Calculated properties

Te$_{2}$AsPS [C2/m] / r²SCAN+D3(BJ) (remark: doubtful: the cell and its end members may not have kept one structure) / energy of mixing from Te2As2S and Te2P2S in the R-3m structure 8.427 meV/atom